Q: What does DFT (r2SCAN) give for Ba₂TaN₃ in No. 15 (at 600 K)?
A: The lattice thermal conductivity within one 100 nm grain (a) is 1.3 W/(m K), the lattice thermal conductivity within one 100 nm grain (b) is 0.85 W/(m K) and the lattice thermal conductivity within one 100 nm grain (c) is 0.93 W/(m K).